Formula	System	Theory	Result
vacancy-compensated Y-doped Hf0.5Zr0.5O2 in the antipolar Pbca structure, 6.25% Y on cation sites, 1.56% V_O on O sites	on a (111) polar-phase template at +3% epitaxial strain, in its own energetically favored orientation, one Hf15Zr15Y2O63 quasirandom configuration	r2SCAN+rVV10	mean Bader charge of Y 2.25 e; mean Bader charge of Hf 2.73 e; mean Bader charge of Zr 2.69 e; mean Bader charge of O -1.36 e
tetragonal (P42/nmc) ZrO2 with Y on 6.25% of the cation sites and compensating vacancies on 1.56% of the O sites, with the dopants filling adjacent cation planes in turn, normal to the polar phase's c axis	stress-free, Zr30Y2O63 cell	r2SCAN+rVV10	mean Bader charge of Y 2.26 e; mean Bader charge of Zr 2.69 e; mean Bader charge of O -1.35 e